At the LAK on r²SCAN geometries level, an O atom (bonded to 2 In, 1 Ga and 1 Zn; 2.58 Å from the defect) at interstitial H (charge -1; as H on metal; nearest metals In at 1.8 Å, In at 1.9 Å, Zn at 2.8 Å, Zn at 3.0 Å and Zn at 3.3 Å) in a-InGaZnO4 (low density, 5.24 g/cc) (remark: such values missed their lab check; a learned potential made the glass; usually not the lowest form at this charge; includes a lasting rearrangement of the glass) shows a NQCC C_Q for ¹⁷O of 1.12 MHz.
At the TASK on r²SCAN geometries level, SiGe (F-43m) at a substitutional N doping level of 7.3×10²⁰ cm⁻³ (Si-site dopant fraction x = 3.12%) (ordered alloy, periodic array of neutral dopants, at the undoped r2SCAN lattice, no spin-orbit coupling) (remark: not checked against measurements) shows a conduction electron group velocity as a fraction of the undoped band's at the filling level for one electron per dopant atom, corrected for folding by the dopant superlattice of 0.82, an unfolded conduction-band spectral weight at the Fermi level expected for one electron per dopant of 62 %, a proportion of conduction-band wavefunction weight on N sites at EF assuming one electron per dopant of 6.3 % and a site-projected conduction-band weight (replaced atom, before doping, at the level reached with one electron per dopant) of 1.5 %.
According to optB86b-vdW, a 5-layer stack of WS2 in AbA CaC BcB AbA BaB stacking (sites lettered from the bottom, anions in capitals) (remark: not checked against measurements) has a fixed lattice constant (a = a_monolayer) of 3.168 Å, an interlayer binding energy Eb per interface of 25.18 meV/Å^2, a potential step ΔV (upper minus lower vacuum) of 172.9 mV and a 2D polarization Pz (+z upward, normal to the layers) of 1.531 pC/m.
According to transition-state theory on r²SCAN+rVV10, methoxo(methyl)bis(methylcyclopentadienyl)hafnium adsorbed on a full inhibitor layer of pyridine (bound by pyridine → pyridine*; 2.5 per nm²) on bare Ru(0001) (1.57 nm² cell, gas at 10 Pa) (remark: not checked against measurements; with estimated vibrations) has a log₁₀ of the equilibrium fractional surface coverage of the undissociated molecule at 250 °C, reactions excluded of -6.9.
At the PBEsol ΔSCF on r²SCAN+rVV10 geometries level, a C atom (bonded to 3 H and Al; C-Al 1.94 Å) of intact adsorbed AlMe2Cl on α-cristobalite SiO2(101) surface with 4.9 single silanol groups per nm² (coverage 0.61 per nm²) (remark: its lab check passed, but had no case like this) shows a C 1s binding energy (referenced to the vacuum level of the adsorbate-free surface, calibrated to one measured line) of 288.86 eV.
According to DD-RSH-CAM, interstitial manganese in beta-silicon nitride (remark: a lower state may be missing; this method missed its lab check on levels) has a ZPL energy for hole capture by the +1 charge state of 4.33 eV, a structural relaxation energy after a defect of charge +1 captures a hole of 0.65 eV, a mean phonon energy Eph for capture of a hole by the +1 charge state of 93 meV, a Huang–Rhys factor (lower bound) for hole capture in the +1 charge state of 7.0, a classical nonradiative hole-trapping barrier (defect charge +1 before capture) of 5.22 eV and an emission maximum assuming radiative hole capture by a center of charge +1 of 3.68 eV.
At the r²SCAN level, interstitial carbon in diamond cubic silicon (in its lowest form at each charge) shows an algebraically smallest eigenvalue of Pij, the elastic dipole tensor, in the 0 charge state (positive if the crystal expands) of -5.0 eV, a P2 (q = 0), elastic dipole tensor eigenvalue with P1 ≤ P2 ≤ P3 (positive for expansion) of 4.2 eV and a largest principal value of the elastic dipole tensor in charge state 0 (positive for lattice expansion) of 15.1 eV.
At the rev-vdW-DF2 level, atomic Cl adlayer on Hf/N-terminated HfN(100) (1.03 nm² cell) (remark: not checked against measurements; the program warned about an electronic state) shows a mean reaction energy per adsorbate for forming the adlayer from Cl2(g), at 8.8 nm⁻² of -2.92 eV, a mean reaction energy per adsorbate for forming the adlayer from Cl2(g), at 9.7 nm⁻² of -2.75 eV and a mean reaction energy per adsorbate for forming the adlayer from Cl2(g), at 10.7 nm⁻² of -2.50 eV.
At the PBE0-D3(BJ) level, the gas-phase reaction Te(NEtMe)2 → Te(NHMe)(NEtMe) + C2H4 (remark: not checked against measurements) shows an enthalpy of activation, ΔH‡, at T = 298 K for one step of 252.6 kJ mol⁻¹ and a one-step entropy change on activation at 298 K and 1 bar of -3 J/(mol K).
According to LC-ωPBE-D3(BJ)/SMD//B3LYP-D4, the aqueous cleavage of the Si-O bond of Si(CH2Cl)(OH)2-OSiH3 (a cluster model of a low-k film or a silane's monolayer) by HF with H3O⁺ (3 further explicit waters, etchant at 1 mol/L, its parts already together, associative path) (remark: this method missed its lab check) has a relative free energy of the product complex (PC) at 25 °C, with the sum of the isolated reactants set to zero of 17.3 kJ mol⁻¹.
At the r²SCAN level, the fluorine-sulfur pair (F_i–S_O) in monoclinic hafnium oxide (charge -1, on the O site with 3 Hf at 2.04 to 2.14 Å) shows a Q_O (Bader, single atom at r = 3.1 Å from the defect centre) of -1.29 e, a mean Bader charge on 2 O atoms at 3.2 Å from the defect centre of -1.35 e, a mean Bader charge on 2 O atoms at 3.4 Å from the defect centre of -1.31 e, a Q_Hf (Bader, single atom at r = 3.6 Å from the defect centre) of 2.67 e, a Q_Hf (Bader, single atom at r = 3.7 Å from the defect centre) of 2.62 e and a Bader charge of one O atom 3.8 Å from the defect center (lower value of the 2 types at that distance) of -1.35 e.
According to HSE06 on r²SCAN geometries, an O atom (bonded to 3 Ga; 1.90 Å from the defect) at interstitial H (charge +1; as a hydroxyl; nearest metals Ga at 2.4 Å, Ga at 2.5 Å, In at 2.7 Å, Ga at 2.8 Å and Ga at 3.0 Å) in amorphous indium-gallium oxide (1:5 In:Ga) (remark: such values missed their lab check; a learned potential made the glass) has a NQCC C_Q for ¹⁷O of 4.65 MHz.
According to transition-state theory on PBEsol with r²SCAN+rVV10's prefactor, a single Ru adatom on W(110) with Si in a quarter of its top layer (remark: not checked against measurements; the added element's arrangement is assumed) has a surface-diffusion hop rate per path, lowest-barrier direction, 25 °C of 2.5e-07 s⁻¹, a surface-diffusion hop rate per path, lowest-barrier direction, 100 °C of 0.0017 s⁻¹, a surface-diffusion hop rate per path, lowest-barrier direction, 250 °C of 41 s⁻¹ and a surface-diffusion hop rate per path, lowest-barrier direction, 400 °C of 11000 s⁻¹.
According to r²SCAN+rVV10, polar orthorhombic (Pca21) ZrO2 with Ce on 6.25% of the cation sites ((001) film at +3% biaxial strain, one quasi-random Zr30Ce2O64 cell) (remark: not checked against measurements) has a mean static k value at fixed strain of 30.6, a static relative permittivity εr along the film normal at constant strain of 32.1, an average high-frequency dielectric constant ε∞ of 5.17, a long-axis (a) static dielectric constant, strain-clamped of 23.3, a b-axis static k value at fixed strain of 36.3 and an ε33^S (static, polar axis c) of 32.1.
At the PBEsol on r²SCAN geometries level, interstitial Ru in OH-containing a-SiO2 at one OH group per six Si (charge +1, mean over cells) (remark: not checked against measurements; the glass is a bond-switching model; an electronic state is unsure) shows an energy barrier to migrate 10 Å from the most stable site of 1.59 eV.
According to r²SCAN, an O atom (bonded to 2 Ga and 1 Zn at 1.81 to 1.98 Å) in amorphous Ga-Zn oxide (Ga:Zn = 1:1) (defect-free, quenched sample 1) (remark: such values missed their lab check; a learned potential made the glass) has a NQCC C_Q for ¹⁷O of 4.86 MHz and a η (EFG) of 0.76.
At the r²SCAN level, an O atom (bonded to 4 Hf at 2.14 to 2.33 Å; 4.2 Å into the amorphous HfO2 from the electrode's outer plane) in a stack of amorphous HfO2 film with TaN(001) top and bottom electrodes and 4.8 × 10¹⁴ cm⁻² of extra oxygen (remark: one small model of the interface; the stack has a lower, rebuilt form) shows an O Bader charge (ground state) of -1.37 e and a screening charge (electrons gained) on the core-hole atom in bands within roughly 1 eV of EF of 0.00.
According to rev-vdW-DF2//r²SCAN+rVV10, the reaction Cu(hfac)* + Hhfac(g) → Cu(hfac)2* + H* (on O) at a top Cu atom (originally bonded to 3 O) on clean (111) surface of CuO (1.39 nm² cell) (remark: not checked against measurements; a state may be metastable; crowded by its periodic images; its electronic state is in doubt; r2SCAN+rVV10 distorts this crystal's cell) has a reaction energy of ligand uptake of -0.85 eV.
According to r²SCAN+rVV10, the etch step *CuI + *I → CuI2(g) (the Cu is an adatom, and takes I from the terrace) on Cu(111) whose terrace holds 1.1 I atoms per nm² (0.88 nm² cell) has a Bader charge of the reacting I atom at the transition state of -0.33 e.
According to optB88-vdW//rev-vdW-DF2, the reaction HCO* → CH* + O* on Si-terminated NiSi2(111) (remark: not checked against measurements) has a reaction energy relative to isolated adsorbed species, without coadsorbate interactions of -0.03 eV.
According to HSE, oxygen vacancy (V_O) close to the interface between amorphous Al2O3 and amorphous SiO2 (3.1 Å into the amorphous SiO2 from interface 1, at a site bonded to 2 Si, Fermi level at the VBM of amorphous Al2O3, against O2 molecules) (remark: one site in one model; includes a wider rearrangement of the stack; not checked against measurements) has an E_form(q = +2) of 1.32 eV and an E_form(q = +1) of 4.00 eV.
At the rev-vdW-DF2 level, Si2Cl6 on Si-terminated tetragonal MoSi2(112) (remark: this method missed its lab check on binding energies) shows a Gibbs free energy change on adsorption (harmonic) at 200 °C and 10 Pa of 0.73 eV, a Gibbs free energy change on adsorption (harmonic) at 300 °C and 10 Pa of 0.99 eV and a Gibbs free energy change on adsorption (harmonic) at 400 °C and 10 Pa of 1.24 eV.
At the LAK on r²SCAN geometries level, heavily boron-doped 3C-SiC (F-43m, doping concentration 1.5×10²¹ cm⁻³, 3.12% Si-site substitution) (periodic array of neutral dopants, at the undoped r2SCAN lattice, no spin-orbit coupling) (remark: the same calculation in HSE06 missed its lab check) shows a computed doping-induced band gap change between the host-like band edges of -0.021 eV.
According to r²SCAN, the oxygen-carbon pair (O_i–C_Al) in corundum (alumina) (charge +2, C1 symmetry, atom: the defect's C, with 4 O as neighbours) has a highest single-atom vibrational wavenumber with all other atoms frozen of 1028 cm^-1, a middle principal Einstein frequency of the atom with the rest of the lattice held fixed of 962 cm^-1 and a lowest principal Einstein frequency of the atom with the rest of the lattice held fixed of 905 cm^-1.
At the r²SCAN+rVV10 level, the reaction O(surface) + H2S(g) → S(surface) + H2O(g) on initially bare anatase TiO2(101), after replacing 3.4 O per nm² by S (1.16 nm² cell) (remark: not checked against measurements) shows an integral reaction energy at this coverage, averaged from zero coverage of 0.22 eV and an average reaction energy from 2.6 per nm² to this coverage of 0.28 eV.
According to DD-PBE0 on HSE06 geometries, interstitial carbon in wurtzite aluminum nitride in P63mc (charge +3, spin 1/2, about C3v symmetry) (remark: this charge is never the stable one; a lower, rearranged state exists) has an integrated spin density summed over all Al sites of 0.11 electrons, an integrated spin density summed over all C sites of 0.51 electrons and an integrated spin density summed over all N sites of 0.38 electrons.
According to r²SCAN, a freestanding 1.11 nm (0001) film of molybdenum phosphide (MoP) in P-6m2 (7 atomic layers, both faces Mo-terminated, with 5.5 O atoms/nm² adsorbed in an ordered layer on the top face) has an adsorption height of O relative to the highest film atom of 1.07 Å and a smallest O adatom–Mo nearest-neighbour separation of 2.01 Å.
At the HSE06 on r²SCAN+rVV10 geometries level, polar orthorhombic (Pca21) ZrO2 with La on 3.12% of the cation sites and Nb on 3.12% of the cation sites (stress-free, one quasi-random Zr30LaNbO64 cell, lowest unconstrained path found for polarization reversal in 32 formula units) (remark: not checked against measurements) shows a ferroelectric switching barrier of 29.3 meV per formula unit.
At the transition-state theory on ωB97M-V//r²SCAN+rVV10 level, the reaction B2H6 → B2H5* + H* on chlorine-passivated Si0.5Ge0.5(100)-(2×1) surface with a single Cl on every dimer atom (1.22 nm² cell, gas at 10 Pa) (remark: r2SCAN+rVV10 missed its lab check on sticking probabilities; a lower path may exist; one random arrangement of the alloy; the product can fall back, so it assumes a further step that takes 1 s; with estimated vibrations) shows a log10(r_net / s⁻¹) per site at 150 °C, competing reactions neglected of -22.1, a log10(r_net / s⁻¹) per site at 250 °C, competing reactions neglected of -17.8, a log10(r_net / s⁻¹) per site at 350 °C, competing reactions neglected of -16.5 and a log10(r_net / s⁻¹) per site at 450 °C, competing reactions neglected of -15.8.
At the HSE level, an O vacancy with added F near the interface of Al2O3 on Si(001) (0.2 Å into the amorphous Al2O3 from interface 1, the upper (001) face of Si against Al2O3) (remark: one site in one model; this method missed its lab check) shows an A_iso(29Si) of the atom with the highest spin population, q = 0 of -570.5 MHz.
According to PBEsol on r²SCAN+rVV10 geometries, a wurtzite Al0.67Sc0.33N(0001) film sandwiched between two Rh(110) electrodes under short-circuit boundary conditions (8 cation planes thick, ordered alloy with zigzag chains of the rarer cation, fcc Rh strained to fit the film, abrupt single-domain model) (remark: the same calculation in HSE06 missed its lab check; the electrode is strained by up to 5.0%) has an EC − EF at the interface that the polarisation points away from of 1.59 eV, an n-type Schottky barrier with polarisation pointing towards the interface of 0.77 eV, a hole Schottky barrier height with polarization pointing away from the interface of 0.96 eV and a φBp at the interface where P points from the film into the electrode of 1.79 eV.
At the LDA level, polar orthorhombic (Pca21) HfO2 with La on 3.12% of the cation sites and Ta on 3.12% of the cation sites (stress-free, one quasi-random Hf30LaTaO64 cell, uniform polarization reversal with oxygen crossing the cation planes, through Pbcm) (remark: the same calculation in r2SCAN+rVV10 missed its lab check; real films switch at far lower fields) shows a homogeneous-switching coercive field from the path's steepest slope, forward of 19.0 MV/cm and an Ec,int from the path's maximum slope, backward direction of 20.4 MV/cm.